DFT results

protonolysis reaction ScCl₃ + (CH₃)₃CNH₂ → Sc((CH₃)₃CNH)Cl₂ + HCl in the gas phase
functional: collision-limit rate theory on r2SCAN-D4//ωB97X-D3(BJ)
remark: the same calculation in ωB97M-V missed its lab check on rates; no saddle was found, and the real rate may be far lower; the pair may be trapped as a complex
base-10 logarithm of an upper limit to the limiting high-pressure rate constant k_∞ in cm³ molecule⁻¹ s⁻¹ at 100 °C: -22.9
base-10 logarithm of an upper limit to the limiting high-pressure rate constant k_∞ in cm³ molecule⁻¹ s⁻¹ at 200 °C: -20.3
base-10 logarithm of an upper limit to the limiting high-pressure rate constant k_∞ in cm³ molecule⁻¹ s⁻¹ at 300 °C: -18.6
base-10 logarithm of an upper limit to the limiting high-pressure rate constant k_∞ in cm³ molecule⁻¹ s⁻¹ at 400 °C: -17.4

a-SiO₂ with 4.1 surface OH sites per nm², band of the scissor of CH2 bonded to C and N (mixed with the antisymmetric deformation of CH3 bonded to C; the lower in wavenumber of 2 such; one mode per cell) at the reacting site before the step O-H* + O-Hf(NEtMe)3* → (O)2Hf(NEtMe)2* + HNEtMe (earlier: Hf(NEtMe)4 binds at O-H and loses NEtMe as HNEtMe), simulation cell of 1.5 nm²
functional: r2SCAN+rVV10
remark: not checked against measurements; one small patch, and a learned potential made the glass
infrared intensity per cell for polarization perpendicular to the surface: 0.0 km/mol